Calculated properties

[rev-vdW-DF2] adsorbed SiH2Cl on the silicon-terminated (111) surface of NiSi2 already bearing 5.2 CH2CHCH2 per square nanometer, surface cell area 1.15 nm² (remark: the surface itself rearranges; the layer has a lower arrangement that the search missed; the search may have missed a lower arrangement of the layer): nearest-neighbor distance from adsorbate Si to surface Si = 2.33 angstrom, longest intra-adsorbate Si-H bond length = 1.49 angstrom, internal Si-Cl bond length of the adsorbate = 2.12 angstrom